alpha-Ga$_2$O$_3$, (0001) in-plane biaxial strain of -2%; PET-OMat-S (machine-learned potential); lowest optical phonon at the zone centre (negative if imaginary) 141.1 cm⁻¹
trigonal GaAlP$_2$ [P3m1]; PET-OMAD-S (machine-learned potential); lowest optical phonon at the zone centre (negative if imaginary) 82.28 cm⁻¹